Computed values

Q: What does rMS-RPBEl give for MoOBr2I2 (space group C2/m)?
A: The calculated VBM–CBM gap is 0.00 eV.